Simulation summary

| Formula | Space group | System | Method | Remark | Result |
|---|---|---|---|---|---|
| Ge2HfO8Sn | Pmmm | - | GGA-PBEsol | - | transverse speed of sound in a polycrystal 3.891 km/s; elastic Debye temperature 582.7 K |
| CsF6HfTl | P312 | - | HSEsol | - | theoretical band gap 6.30 eV |
| Zn2PN3 | Cmc21 | +1% uniaxial strain along [100] | DD-RSH-CAM | - | theoretical smallest direct gap 5.735 eV |
| BaHMgP | P3m1 | - | GLLB-SC | - | mean electron mass 0.45 m_e |
| La4Pt | P2/m | - | HSE | - | volume 36.8 Å³/atom |
| hexagonal TeZn | P63mc | +1.12% shear strain between [1-100] and [11-20] | bond-order (force field) | - | energy relative to the unstrained cell 0.227 meV/atom; shear stress 0.237 GPa |
| MgO8P2Sn | C2/m | -1.5% biaxial strain in the (100) plane | HSE06+BSE | - | binding energy of the lowest direct exciton 0.673 eV; refractive index at 589 nm with excitons 1.770 |
| HfPd5Zn | P4/mmm | - | HSE | without LO-TO splitting | top optical phonon 237 cm-1 |